Calculated properties

* Fe4Mn [I4/m]: r2SCAN interband imaginary permittivity ε″ at 3 eV 15, interband imaginary permittivity ε″ at 5 eV 6.4
* B2FeW2 [Immm]: r2SCAN interband imaginary permittivity ε″ at 0.5 eV 65, interband imaginary permittivity ε″ at 0.75 eV 51, interband imaginary permittivity ε″ at 1 eV 47, interband imaginary permittivity ε″ at 1.25 eV 37, interband imaginary permittivity ε″ at 1.5 eV 32, interband imaginary permittivity ε″ at 2 eV 27
* Ge2NdPd [Cmcm]: r2SCAN interband imaginary permittivity ε″ at 3 eV 12, interband imaginary permittivity ε″ at 5 eV 8.5
* Sc4Pt2Zn3 [P-3m1]: r2SCAN interband imaginary permittivity ε″ at 3 eV 8.0, interband imaginary permittivity ε″ at 5 eV 9.5
* Zr6AgIn5 [Cmmm]: r2SCAN interband imaginary permittivity ε″ at 3 eV 16, interband imaginary permittivity ε″ at 5 eV 11
* BaNPd [P42/mmc]: r2SCAN interband imaginary permittivity ε″ at 3 eV 4.2, interband imaginary permittivity ε″ at 5 eV 4.7
* InMgSn4 [P21/c]: r2SCAN interband imaginary permittivity ε″ at 3 eV 8.8, interband imaginary permittivity ε″ at 5 eV 1.9
* Hg3PF6 [P-31m]: r2SCAN interband imaginary permittivity ε″ at 3 eV 0.24, interband imaginary permittivity ε″ at 5 eV 0.34
* IrPd2Y5 [Pbam]: r2SCAN interband imaginary permittivity ε″ at 3 eV 10, interband imaginary permittivity ε″ at 5 eV 6.3
* Al4Au3La2Ru [P-4m2]: r2SCAN interband imaginary permittivity ε″ at 3 eV 8.7, interband imaginary permittivity ε″ at 5 eV 6.9
* Au2In5Mg4 [P2/m]: r2SCAN interband imaginary permittivity ε″ at 0.5 eV 179, interband imaginary permittivity ε″ at 0.75 eV 98, interband imaginary permittivity ε″ at 1 eV 60, interband imaginary permittivity ε″ at 1.25 eV 49, interband imaginary permittivity ε″ at 1.5 eV 32, interband imaginary permittivity ε″ at 2 eV 16
* S3SiY4 [Pm-3m]: r2SCAN interband imaginary permittivity ε″ at 3 eV 6.0, interband imaginary permittivity ε″ at 5 eV 5.4